DFT results

1. fluorinated wurtzite ZnO(10-10), with 11.9 F per nm², reaction Zn* + 2 F* + 2 Si(CH3)3(OCH3)(g) → Zn vacancy + Zn(OCH3)2(g) + 2 SiF(CH3)3(g) at a top Zn atom (originally bonded to 4 F and 1 O), 1.34 nm² cell: rev-vdW-DF2//r²SCAN+rVV10 (remark: r2SCAN+rVV10 missed its lab check on which materials etch; the surface is metastable, as it has a lower form) overall reaction energy per removed atom 1.92 eV
2. YF$_{3}$(010), reaction Y* + 3 F* + 3 H2(g) → Y vacancy + YH3(g) + 3 HF(g) at a top Y atom (originally bonded to 8 F), 1.66 nm² surface cell: HSE06-D3(BJ)//r²SCAN+rVV10 (remark: r2SCAN+rVV10 missed its lab check on which materials etch) overall reaction energy per removed atom 12.93 eV
3. α-AlF3(01-12) at its fivefold site, reaction Al* + 3 F* + C2H6(g) → Al vacancy + AlF2(C2H5)(g) + HF(g) at a top Al atom (originally bonded to 5 F), 1.92 nm² cell: HSE06-D3(BJ)//r²SCAN+rVV10 (remark: r2SCAN+rVV10 missed its lab check on which materials etch) overall reaction energy per removed atom 6.96 eV
4. LaF$_{3}$(0001), reaction La* + 3 F* + HCl(g) → La vacancy + LaF2Cl(g) + HF(g) at a top La atom (originally bonded to 9 F), 1.33 nm² surface cell: RPBE//r²SCAN+rVV10 (remark: r2SCAN+rVV10 missed its lab check on which materials etch) overall reaction energy per removed atom 3.10 eV
5. amorphous AlOF (a-AlOF), reaction Al* + 3 F* + SiH4(g) → Al vacancy + AlHF2(g) + SiH3F(g) at a top Al atom (originally bonded to 4 F and 2 O), with surface reconstruction, 1.39 nm² surface cell: HSE06-D3(BJ)//r²SCAN+rVV10 (remark: r2SCAN+rVV10 missed its lab check on which materials etch; one site of one small amorphous model) overall reaction energy per removed atom 5.72 eV
6. bare monoclinic HfO2(-111), reaction Hf* + 4 CF3COOH(g) → Hf vacancy holding 4 H + Hf(CF3COO)4(g) at a top Hf atom (originally bonded to 6 O), 1.31 nm² cell: rev-vdW-DF2//r²SCAN+rVV10 (remark: r2SCAN+rVV10 missed its lab check on which materials etch) overall reaction energy per removed atom -1.52 eV
7. periodic bulk crystal of MgCl$_{2}$ [R-3m], etch reaction MgCl2(s) + 2 HI(g) → MgI2(g) + 2 HCl(g): ωB97M-V//r²SCAN+rVV10 (remark: only r2SCAN+rVV10 has a lab check's verdict) overall reaction energy per removed atom 2.57 eV
8. HfF$_{4}$(100), reaction Hf* + 4 F* + 4 Si(CH3)3(OCH3)(g) → Hf vacancy + Hf(OCH3)4(g) + 4 SiF(CH3)3(g) at a top Hf atom (originally bonded to 6 F), 1.52 nm² surface cell: ωB97M-V//r²SCAN+rVV10 (remark: r2SCAN+rVV10 missed its lab check on which materials etch) overall reaction energy per removed atom 3.40 eV
9. amorphous HfO2 with 6.7 F per nm², reaction Hf* + 4 F* + 2 HCOOH(g) → Hf vacancy + HfF2(HCOO)2(g) + 2 HF(g) at a top Hf atom (originally bonded to 5 F and 1 O), 1.19 nm² cell: rev-vdW-DF2//r²SCAN+rVV10 (remark: r2SCAN+rVV10 missed its lab check on which materials etch; one patch of a glass that a learned potential made; the surface is metastable, as it has a lower form) overall reaction energy per removed atom 3.85 eV
10. bulk MgF2 [P42/mnm], etch reaction MgF2(s) + 2 CO(g) → MgF2(CO)2(g): rev-vdW-DF2//r²SCAN+rVV10 (remark: only r2SCAN+rVV10 has a lab check's verdict) overall reaction energy per removed atom 3.03 eV
11. periodic bulk crystal of ZnF$_{2}$ [P42/mnm], etch reaction ZnF2(s) + HBr(g) → ZnFBr(g) + HF(g): HSE06-D3(BJ)//r²SCAN+rVV10 (remark: only r2SCAN+rVV10 has a lab check's verdict) overall reaction energy per removed atom 1.66 eV
12. periodic bulk crystal of HfF$_{4}$ [C2/c], etch reaction HfF4(s) + CH3SH(g) → HfF3(SCH3)(g) + HF(g): RPBE//r²SCAN+rVV10 (remark: only r2SCAN+rVV10 has a lab check's verdict) overall reaction energy per removed atom 1.48 eV
13. β-ZrF4(100), reaction Zr* + 4 F* + SiH4(g) → Zr vacancy + ZrHF3(g) + SiH3F(g) at a top Zr atom (originally bonded to 6 F), 1.54 nm² cell: rev-vdW-DF2//r²SCAN+rVV10 (remark: r2SCAN+rVV10 missed its lab check on which materials etch) overall reaction energy per removed atom 3.67 eV
14. amorphous Al$_{2}$O$_{3}$ surface with an F coverage of 7.2 nm⁻², reaction Al* + 3 F* + Si(CH3)3(OCH3)(g) → Al vacancy + AlF2(OCH3)(g) + SiF(CH3)3(g) at a top Al atom (originally bonded to 2 O and 2 F), 1.11 nm² surface cell: rev-vdW-DF2//r²SCAN+rVV10 (remark: r2SCAN+rVV10 missed its lab check on which materials etch; one patch of a glass that a learned potential made; the surface is metastable, as it has a lower form) overall reaction energy per removed atom 2.72 eV
15. bare anatase TiO$_{2}$(101), reaction Ti* + 4 Hhfac(g) → Ti vacancy holding 4 H + Ti(hfac)4(g) at a top Ti atom (originally bonded to 5 O), 1.55 nm² surface cell: rev-vdW-DF2//r²SCAN+rVV10 (remark: r2SCAN+rVV10 missed its lab check on which materials etch) overall reaction energy per removed atom -1.20 eV
16. Y$_{2}$O$_{3}$(111) (bixbyite, Ia-3, fluorinated surface, 3.1 F/nm²), reaction Y* + 3 F* + HCOOH(g) → Y vacancy + YF2(HCOO)(g) + HF(g) at a top Y atom (originally bonded to 3 O and 3 F), 1.94 nm² surface cell: RPBE//r²SCAN+rVV10 (remark: r2SCAN+rVV10 missed its lab check on which materials etch) overall reaction energy per removed atom 5.86 eV